Simulation summary

Crystal, Symmetry, System, Functional, Result
BiRhI6, #5, "[100] axis strained by -2.25%, remaining dimensions unchanged", optB88-vdW, calculated smallest valence-to-conduction band gap at the same k-point 1.195 eV
Au2SiSb, #166, fixed Au2GeSb cell, DFT (PBEsol), electrical resistivity at 300 K 20.1 micro-ohm cm